First-principles data

Al3PAs2 (space group Pm, no. 6), C_P center (site 1 of 2), 1 in 8; DFT-PBEsol; substitution energy: 2.37 eV
ordered In0.5Al0.5P0.625Sb0.375 (space group Pm, no. 6), Sb_P^{×} center (site 5 of 5), 64-atom cell, from the pure elements; DFT-PBEsol; E_form: 0.73 eV
SrPt5Sb (space group P-1, no. 2); DFT (LDA); density of states N(E) averaged over approximately E_F ± 0.4 eV: 0.644 states/eV per atom
monoclinic As2Se3 (space group P21/c, no. 14), Bi_Se center (site 2 of 3), 1 in 24; DFT (LDA) (remark: doubtful); theoretical largest spacing between adjacent energy levels near the Fermi level: 0.567 eV; vs expt.: undoped As2Se3 (P21/c): band gap = 2.1 eV (crystalline)
Ni2InSn2, (100) film, about 9 Å thick ({100} on the underlying tetragonal axes); DFT-HSE06; theoretical E_gap: 0.00 eV
Cd4Sn2SeS7 (space group Pm); PET-MAD-S 1.6 (machine-learned potential); Voigt–Reuss–Hill shear modulus: 12.98 GPa; E_VRH: 34.07 GPa; highest Γ-point phonon frequency of the simulation cell: 346.4 cm⁻¹; mixing energy relative to Cd2SnSe4 and Cd2SnS4 in the I-42m structure: 1.221 meV per atom; Poisson's ratio (Hill): 0.312; polycrystalline longitudinal sound velocity: 3.314 km/s
Ta2TiO6(001) surface (space group P42/mnm, no. 136), 13.3 Å film; r2SCAN+rVV10 (remark: doubtful: it includes the strain energy of another functional's geometry); γ_surf: 1.83 J/m^2
TaMo6 (space group I4/mmm, no. 139); EAM (force field); Voigt–Reuss–Hill shear modulus: 113.5 GPa; E_VRH: 296.0 GPa; elastic constant C11: 410.8 GPa; elastic constant C12: 171.2 GPa; elastic constant C13: 172.2 GPa; elastic constant C33: 413.2 GPa
Al6BAs7 (space group R3m, no. 160), Zn_Al center (site 2 of 6), 1 in 24; DFT-r2SCAN (remark: doubtful: the moment doesn't fit the electron count, so bands are partly filled on this k-mesh); total spin moment per cell: 0.532 μ_B; maximum local spin moment: 0.063 μ_B
FePtPdNi (space group I-4m2), (100) surface, 7.6 Å film; PET-OMat-S (machine-learned potential); γ_surf: 1.94 J/m^2
Mo4W5Ir3Pt3Al9 (space group P1, no. 1); PET-OMAD-S (machine-learned potential); transverse wave speed c_T in a polycrystalline solid: 2.542 km/s; elastic Debye temperature θ_D: 345.4 K
RuIr4 (space group I4/m), (110) surface, 8.5 Å film; DFT-PBEsol; E_vac − E_F: 5.16 eV